Calculated properties

Within DFT-r2SCAN, PrPd2As2 (No. 139) is found to have a number of electrons in occupied 5d states per Pr atom of 2.1, an occupied Pr 5d band centre relative to EF of -2.84 eV, a number of electrons in occupied 4d states per Pd atom of 9.3, an occupied Pd 4d band centre relative to EF of -3.45 eV, a number of electrons in occupied 4s states per As atom of 1.6 and an occupied As 4s band centre relative to EF of -11.99 eV.
Within r2SCAN+rVV10, Sr2ScGaSe5 (No. 36) is found to have a Ga quadrupolar coupling constant CQ (absolute value) of 18.7 MHz and a highest Ga NQR frequency of 10.2 MHz.